Calculated properties

- rhombohedral perovskite potassium metaniobate, under uniaxial strain of +3% in the [11-20] direction: BLYP strain energy 2.070 meV per atom, uniaxial stress (tension positive) 2.405 GPa
- Y2BiO2 [I4/mmm], +2.4% (100) biaxial strain, out-of-plane dimension fixed: PBEsol (remark: doubtful) strain energy 10.38 meV per atom
- MgSnO3 [P21/m], -2.4% uniaxial strain along [010]: PET-OMat-S (machine-learned potential) strain energy 4.920 meV per atom, uniaxial stress (tension positive) -4.882 GPa
- C40 CrSi2 [P6222], +4.5% uniaxial strain along [11-20]: LDA strain energy 26.20 meV per atom, uniaxial stress (tension positive) 15.52 GPa
- Cs2CaCd2S4 [C2/m], +2.4% axial strain along [100] at fixed cross-section: PBEsol strain energy 2.283 meV per atom, uniaxial stress (tension positive) 1.053 GPa
- AuAg3 [I4/mmm], -1% biaxial strain in the (001) plane: MACE-MPA-0 (machine-learned potential) strain energy 0.860 meV per atom, average in-plane stress (σ_xx + σ_yy)/2 (tensile > 0) -0.797 GPa
- Li2InGaSe4 [I-4], under uniaxial strain of +2% in the [001] direction: rev-vdW-DF2 strain energy 0.736 meV per atom, uniaxial stress (tension positive) 0.495 GPa
- AgSn2 [Fm-3m], +1.6% (111) biaxial strain, out-of-plane dimension fixed: vdW-DF strain energy 4.188 meV per atom, average in-plane stress (σ_xx + σ_yy)/2 (tensile > 0) 1.279 GPa
- MgLi2SiTe4 [I-42m], +1% uniaxial strain along [100]: MACE-MPA-0 (machine-learned potential) strain energy 0.206 meV per atom, uniaxial stress (tension positive) 0.219 GPa
- lead niobate (PbNb2O6) [C2/m], biaxially strained by -1.5% in the (001) plane: MACE-MPA-0 (machine-learned potential) strain energy 3.598 meV per atom, average in-plane stress (σ_xx + σ_yy)/2 (tensile > 0) -2.450 GPa
- two-layer pseudowollastonite (monocalcium silicate) [C2/c], under uniaxial strain of +1.2% in the [001] direction: rigid-ion Morse (force field) strain energy 0.379 meV per atom, uniaxial stress (tension positive) 0.810 GPa
- CsCaP [P4/nmm], +1% biaxial strain in the (001) plane, other dimensions held: r2SCAN strain energy 1.268 meV per atom, average in-plane stress (σ_xx + σ_yy)/2 (tensile > 0) 0.571 GPa